Simulation summary

crystal & functional & remark & grain boundary energy [J m-2] \\
\hline
Σ75 (7-51)[11-2] symmetric tilt grain boundary in fluorite NiSi2 & RPBE & not checked against measurements; a lower structure may exist; may depend on the cell's size & 0.798 \\
the Σ3 (771)/(113)[1-10] asymmetric tilt grain boundary in diamond-cubic Si & PBEsol & not checked against measurements & 0.311 \\
Σ9 (110) twist grain boundary in fcc Al & PBEsol & the same calculation in r2SCAN missed its lab check & 0.634 \\
Σ41 (910)[001] symmetric tilt grain boundary in fcc Rh & RPBE & the same calculation in r2SCAN missed its lab check & 1.316 \\